PdAgSb4 (space group No. 123) by DFT (PBEsol) → mean density of states in a window of roughly ±0.2 eV centred on E_F 0.383 states/eV per atom
IrNi3Cu3 (space group I4mm) by r2SCAN meta-GGA → mean density of states in a window of roughly ±0.2 eV centred on E_F 0.887 states/eV per atom, spin polarization near the Fermi level -40.49 %, maximum spin magnetic moment on a single atom 0.751 μB
Ni5AlSe2 (space group No. 139), (001) biaxial strain, ε = +2.25% by DFT-LDA → mean density of states in a window of roughly ±0.2 eV centred on E_F 0.563 states/eV per atom, elastic strain energy 7.338 meV per atom, average in-plane stress (tensile positive) 3.524 GPa
zinc sulphide (ZnS) (space group No. 221) by rSCAN → mean density of states in a window of roughly ±0.2 eV centred on E_F 0.556 states/eV per atom, Fermi velocity averaged over the Fermi surface 5.581 10⁵ m/s
TaWNbC3 (space group No. 156) by HSE12s → mean density of states in a window of roughly ±0.2 eV centred on E_F 0.322 states/eV per atom
BaSrAu3Pb4As (space group No. 25) by r2SCAN+SOC → mean density of states in a window of roughly ±0.2 eV centred on E_F 0.440 states/eV per atom
VRe (space group No. 74), cell parameters taken from VCr by SCAN → mean density of states in a window of roughly ±0.2 eV centred on E_F 0.446 states/eV per atom, Fermi velocity averaged over the Fermi surface 7.023 10⁵ m/s
SrMg2Hg6 (space group Immm), on the lattice of SrMg2Zn6 by DFT (PBEsol) → mean density of states in a window of roughly ±0.2 eV centred on E_F 0.362 states/eV per atom
MoCr2Ge (space group Ama2), at 6 GPa by revTPSS → mean density of states in a window of roughly ±0.2 eV centred on E_F 0.684 states/eV per atom
RbAg3Br6 (space group No. 65), cell parameters taken from RbAg3Cl6 by WC → mean density of states in a window of roughly ±0.2 eV centred on E_F 0.324 states/eV per atom
SnZr2Te3Se3 (space group No. 156) by HSE06+D3(BJ) → mean density of states in a window of roughly ±0.2 eV centred on E_F 0.114 states/eV per atom
Hf3Zr3CoBi2 (space group No. 189), (0001) biaxial strain, ε = -1% by r2SCAN meta-GGA → mean density of states in a window of roughly ±0.2 eV centred on E_F 0.731 states/eV per atom, elastic strain energy 2.851 meV per atom, average in-plane stress (tensile positive) -2.086 GPa
WRu2Pt (space group No. 38), (001) biaxial strain, ε = -3% by mBEEF → mean density of states in a window of roughly ±0.2 eV centred on E_F 0.614 states/eV per atom, elastic strain energy 46.31 meV per atom, average in-plane stress (tensile positive) -18.21 GPa
bcc copper by BEEF-vdW → mean density of states in a window of roughly ±0.2 eV centred on E_F 0.315 states/eV per atom, Fermi velocity averaged over the Fermi surface 10.97 10⁵ m/s, E − E_fcc 27.94 meV per atom
ZrW2VC4 (space group No. 12) by vdW-DF2 → mean density of states in a window of roughly ±0.2 eV centred on E_F 0.462 states/eV per atom
fluorite-type purple gold by DFT (PBEsol) → mean density of states in a window of roughly ±0.2 eV centred on E_F 0.304 states/eV per atom, Fermi velocity averaged over the Fermi surface 10.93 10⁵ m/s